Simulation summary

formula	space group	case	theory	distance from the B atom to its nearest neighbour, N (charge +2) [Å]
Al3YN4	Cm, No. 8	B interstitial defect (B_i), chemically ordered alloy	DD-RSH-CAM	1.56